Calculated properties

Formula & Case & Theory & Remark & ΔBE(In 3d) relative to the In mean in the defect-free film [eV] \\
\hline
amorphous InGaZnO4 of low density (5.24 g/cm³) & In atom (with a share of the trapped electrons; neighbours O at 2.10, 2.13 and 2.25 Å; nearest metal In at 3.03 Å; 3.24 Å from the defect) at an O vacancy holding one H (charge -1; as H on metal; the missing O was bonded to 2 Ga and 2 Zn; nearest metals Ga at 1.8 Å, Zn at 2.5 Å, Ga at 2.9 Å, In at 3.3 Å and Zn at 3.5 Å) & LAK ΔSCF on r2SCAN geometries & not checked against measurements; a learned potential made the glass; it may ionize in a larger cell; metals trap two of the electrons, and in HSE06 such forms are almost never as stable as charge +1; includes a lasting rearrangement of the glass; without the cell's charged background, about 0.2 eV higher per unit of positive charge & -1.04 \\
am-In₂O₃ & In atom (neighbours O at 2.02, 2.10, 2.14 and 2.22 Å; H at 1.82 Å; nearest metal In at 3.23 Å; 1.82 Å from the defect) at interstitial H (charge -1; as H on metal; nearest metals In at 1.8 Å, In at 1.9 Å, In at 3.2 Å, In at 3.3 Å and In at 3.4 Å) & r2SCAN ΔSCF & not checked against measurements; a learned potential made the glass; usually not the lowest form at this charge; includes a lasting rearrangement of the glass; without the cell's charged background, about 0.2 eV higher per unit of positive charge & -0.12 \\